orthorhombic Sr₉Sm₆Al₆Tc₄O₃₅ in Immm, No. 71; r²SCAN; formation energy per atom: -3.1 eV per atom
triclinic Ba₂V₃MoO₄F₁₇ in P1, No. 1; HSE06; formation energy per atom: -3.0 eV per atom
monoclinic Al₄O₅ (aluminum oxide) in P2₁, No. 4; r²SCAN; formation energy per atom: -3.0 eV per atom
monoclinic TiIn₂Ge (titanium indium germanide) in P2₁/c, No. 14; r²SCAN; formation energy per atom: -0.3 eV per atom
monoclinic Nd₂TiVO₆ (neodymium titanium vanadium oxide) in P2/c, No. 13; r²SCAN; formation energy per atom: -3.4 eV per atom
orthorhombic CSb₇ in Fmmm, No. 69; r2SCAN+rVV10; formation energy per atom: 0.3 eV per atom
monoclinic HfZnP (hafnium zinc phosphide) in P2₁/m, No. 11; r2SCAN+rVV10; formation energy per atom: -0.9 eV per atom
triclinic Pt₄Ge (platinum germanide) in P1̄, No. 2; r²SCAN; formation energy per atom: -0.2 eV per atom
trigonal Ag₂HfO₃ (silver hafnium oxide) in P31m, No. 157; r²SCAN; formation energy per atom: -1.9 eV per atom
hexagonal intermetallic NbWFe₄ in P6₃mc, No. 186; PBEsol; formation energy per atom: -0.1 eV per atom
hexagonal Ti₂(CN₂)₃ in P6₃22, No. 182; r²SCAN; formation energy per atom: -0.5 eV per atom
CsBi2VO6 in Pca21; r2SCAN+rVV10; formation energy per atom: -1.9 eV per atom